First-principles data

[HSE06@PBE] Al₂Ga₅LaO₁₂ (R3, no. 146): calculated direct gap Eg,dir = 4.402 eV